First-principles data

Calculations on CaDyScSe₄ [No. 10] with r²SCAN+rVV10 yield a volumetric mass density of 4.97 g/cm^3 and a signed distance to the hull of all other phases (positive above) of 10 meV/atom.
With r2SCAN, we obtain for Sc₂Mn₃Rh [No. 166] a net spin moment of 0.38 μ_B/atom.
Calculations on Li₃CuO₃ [No. 136] with the RPA on the volume (on PBEsol's orbitals) yield a RPA equilibrium volume of 9.74 Å3/atom.
With r2SCAN, we obtain for Li2MnOS [I4/mmm] a volumetric mass density of 3.17 g/cm^3, a signed distance to the hull of all other phases (positive above) of 16 meV/atom and an E_coh per atom of 4.09 eV/atom.